First-principles data

Task: estimate the HSE06 result for Tc_{Al} in α-Al2O3 (R-3c, rhombohedral) (charge +1, spin 3/2, about C3 symmetry, nucleus: Al with 6 O at 1.85 to 1.98 Å, 3.52 Å from the atom with the most spin, mean of 3 alike) (remark: the isotropic part lacks core polarization).
Answer: ²⁷Al Fermi contact coupling A_iso 2.42 MHz and b(²⁷Al) = (A∥ − A_iso)/2 0.61 MHz

Q: What does DD-PBE0 on HSE06 geometries give for Sb_{N} in 2H-AlN (charge -1, spin 1/2, about Cs symmetry, nucleus: Al with 4 N at 1.86 to 1.90 Å, 4.92 Å from the atom with the most spin, mean of 2 alike) (remark: the isotropic part lacks core polarization)?
A: The ²⁷Al Fermi contact coupling A_iso is 41.3 MHz and the b(²⁷Al) = (A∥ − A_iso)/2 is 1.56 MHz.